cubic Al4Cu3NdO12 (Im-3, No. 204); r2SCAN+U; theoretical density 5.75 g cm⁻³; energy relative to competing phases 16 meV atom⁻¹
Co3SnGe2 (Pnma); r²SCAN; theoretical density 8.53 g cm⁻³; energy relative to competing phases 77 meV atom⁻¹; cohesive energy 4.19 eV atom⁻¹; density of states at the Fermi energy 0.04 per eV per atom
tetragonal Y2Ti2O5S2 (YTOS) (I4/mmm, No. 139); r2SCAN+rVV10; theoretical density 4.28 g cm⁻³; energy relative to competing phases -31 meV atom⁻¹; cohesive energy 6.78 eV atom⁻¹
orthorhombic Ga6Cu6Mg (Immm, No. 71); r²SCAN; theoretical density 7.48 g cm⁻³; energy relative to competing phases 25 meV atom⁻¹; cohesive energy 3.37 eV atom⁻¹; density of states at the Fermi energy 0.29 per eV per atom
As2Se5 (Cc); r2SCAN+rVV10; theoretical density 4.39 g cm⁻³; energy relative to competing phases 57 meV atom⁻¹; cohesive energy 2.85 eV atom⁻¹ [observed: As2Se5 (amorphous, glass): density 4.53 g/cm³]
Mg3Sb2 (P-3m1); r²SCAN; theoretical density 4.02 g cm⁻³; energy relative to competing phases 23 meV atom⁻¹; cohesive energy 2.54 eV atom⁻¹ [observed: density 4.088 g/cm³ (298 K)]
NOF (P212121); r2SCAN+rVV10; theoretical density 2.03 g cm⁻³; energy relative to competing phases -18 meV atom⁻¹; cohesive energy 3.35 eV atom⁻¹ [observed: NOF (solid): density 1.719 g/cm³]
A15 triniobium aluminide (Pm-3n, No. 223); r²SCAN; theoretical density 7.29 g cm⁻³; energy relative to competing phases 37 meV atom⁻¹; cohesive energy 5.95 eV atom⁻¹; density of states at the Fermi energy 1.65 per eV per atom [observed: density 7.3 g/cm³ (A15)]
orthorhombic CaAs2O6 (Pnma, No. 62); r²SCAN; theoretical density 5.11 g cm⁻³; energy relative to competing phases 144 meV atom⁻¹; cohesive energy 4.55 eV atom⁻¹
hexagonal Pt3K4S5 (P63/mcm, No. 193); r²SCAN; theoretical density 5.02 g cm⁻³; energy relative to competing phases 49 meV atom⁻¹; cohesive energy 3.91 eV atom⁻¹
monoclinic Nb2Cs3SbO6F6 (P2/c, No. 13); r²SCAN; theoretical density 5.07 g cm⁻³; energy relative to competing phases -3 meV atom⁻¹; cohesive energy 5.05 eV atom⁻¹
tetragonal Al3Os2 (I4/mmm, No. 139); r²SCAN; theoretical density 11.21 g cm⁻³; energy relative to competing phases 12 meV atom⁻¹; cohesive energy 5.96 eV atom⁻¹; density of states at the Fermi energy 0.29 per eV per atom
scheelite-type YVO4 (I41/a); r2SCAN+rVV10; theoretical density 4.83 g cm⁻³; energy relative to competing phases 8 meV atom⁻¹; cohesive energy 6.77 eV atom⁻¹ [observed: YVO4 (zircon type, I41/amd): density 4.25 g/cm³ (synthetic)]
AlGe (Pbca); r²SCAN; theoretical density 4.10 g cm⁻³; energy relative to competing phases 58 meV atom⁻¹; cohesive energy 3.68 eV atom⁻¹
tetragonal Cu3Ca2O4Cl2 (I4/mmm, No. 139); r2SCAN+U; theoretical density 3.87 g cm⁻³; energy relative to competing phases 35 meV atom⁻¹
BaMgAg4 (Cmmm); r²SCAN; theoretical density 7.05 g cm⁻³; energy relative to competing phases 33 meV atom⁻¹; cohesive energy 2.73 eV atom⁻¹; density of states at the Fermi energy 0.45 per eV per atom